Simulation summary

[r2SCAN+rVV10] wurtzite AlN co-doped with Zn (16.7% of cation sites) and Hf (16.7% of cation sites), (0001) film, biaxial strain ε = -2%, one quasi-random cation arrangement in an Al32Zn8Hf8N48 cell (remark: this method missed its lab check): optical permittivity perpendicular to c = 5.06, optical permittivity along c = 5.29
[CCSD(T)//ωB97X-D3(BJ)] gaseous SO2, name: sulfur dioxide: vertical ionization energy = 12.51 eV, adiabatic electron affinity = 1.11 eV
[r²SCAN] cation-codoped polar orthorhombic HfO2 containing Y (3.12% of cation sites) and Nb (3.12% of cation sites), fully relaxed, one Hf30YNbO64 special quasirandom structure (SQS), single-domain, x_1 along the long axis and x_3 along P, with P referenced to fluorite (remark: not checked against measurements): elastic constant C44 = 95 GPa, elastic constant C55 = 90 GPa, elastic constant C66 = 133 GPa
[HSE06 + transition-state theory with a kT/h prefactor] Si dangling bond with mixed back-bonding (two C, one N) near nitrided-SiO₂-covered 4H-SiC(112̄0), 0.6 Å into the 4H-SiC from interface 1, total charge 0, reaction: Si• + HF → Si-F + H (remark: one path at one site in one model; the products have a lower arrangement; not checked against measurements): log10 of the zero-point-corrected reverse rate per second (at 125 °C) = -1.5, log10 of the zero-point-corrected reverse rate per second (at 400 °C) = 4.6
[B3LYP-D4/C-PCM] first transition state for cleavage of the V–O bond in the V2O5 cluster model VO(OH)2-OVO(OH)2 by HF2⁻ in aqueous solution, 3 further explicit waters, etchant at 1 mol/L, a path on which the metal first binds the new group; at this point: V-F forms and H transfer: V-O distance (bond to the leaving group) = 1.786 Å, magnitude of the imaginary frequency = 587 cm-1, V-F distance (forming bond) = 2.208 Å, angle between the forming bond and the bond to the leaving group = 82 degrees
[HSE] ordered Hf0.5Zr0.5O2 (space group Pc, no. 7), N_O center, atomically ordered alloy, global-minimum geometry for each charge state q (remark: the supercell may bias an open shell's anisotropy; not checked against measurements): lowest principal value of the elastic dipole (positive if it expands the crystal) (charge +2, Fermi level at the valence band top) = 4.3 eV, middle principal value of the elastic dipole (positive if it expands the crystal) (charge +2, Fermi level at the valence band top) = 7.6 eV, highest principal value of the elastic dipole (positive if it expands the crystal) (charge +2, Fermi level at the valence band top) = 14.1 eV
[scalar-relativistic r2SCAN] neutral He atom interacting with a neutral Li atom in vacuum, ΔE = E_pair − ΣE_atom, lowest electronic state identified (remark: not checked against measurements): interaction energy (0.05 Å apart) = 1367.5 eV, interaction energy (0.07 Å apart) = 891.7 eV, interaction energy (0.1 Å apart) = 548.9 eV, interaction energy (0.125 Å apart) = 398.2 eV, interaction energy (0.15 Å apart) = 303.6 eV, interaction energy (0.2 Å apart) = 195.6 eV
[r2SCAN+rVV10] atomic Cl adsorbed on θ-TaN(0001), with a full layer of NH in the places of the next N, 1.12/nm² coverage (remark: an idealized termination): shortest hydrogen bond (N-H···Cl, from the surface's H to the acceptor) = 2.09 Å
[rev-vdW-DF2] 5-layer stack of WSe2 in AbA BaB CbC BcB CbC stacking, stacking notation starts at the bottom, capitals mark anions (remark: not checked against measurements): valence band maximum relative to the vacuum above = -5.069 eV, conduction band minimum relative to the vacuum above = -4.040 eV
[HSE] ordered In0.75Al0.25As (space group P-43m, no. 215), Ni_Al center, chemically ordered alloy: distance from the Ni atom to its nearest neighbour, As (charge 0) = 2.37 Å, displacement of the Ni atom from the lattice site (charge 0) = 0.02 Å, distance from the Ni atom to its nearest neighbour, As (charge -1) = 2.42 Å, displacement of the Ni atom from the lattice site (charge -1) = 0.14 Å
[r2SCAN-D4//ωB97X-D3(BJ)] gas-phase dissociation InEt2 → InEt + C2H5 (remark: not checked against measurements): bond dissociation energy at 0 K = 0.89 eV
[LDA] lanthanum-doped wurtzite Al0.75Sc0.25N (16.7% of cation sites), (0001) film, -2% biaxial strain, one Al28Sc12La8N48 SQS, single-domain (remark: not checked against measurements): piezoelectric constant e33 = 1.62 C/m², piezoelectric constant e31 = -0.92 C/m², piezoelectric constant e15 = -0.83 C/m², piezoelectric constant e31,f of a clamped film = -1.74 C/m²